Calculated properties

binary-encounter-Bethe (BEB) theory on G0W0 levels//ωB97X-D3(BJ) run on gaseous GaMe2(nBu), name: butyldimethylgallium (remark: not checked against measurements) finished: total electron-impact ionization cross section at 10 eV = 0.172 Å², total electron-impact ionization cross section at 12 eV = 0.788 Å², total electron-impact ionization cross section at 15 eV = 3.06 Å², total electron-impact ionization cross section at 20 eV = 8.10 Å², total electron-impact ionization cross section at 30 eV = 15.2 Å², total electron-impact ionization cross section at 50 eV = 20.8 Å²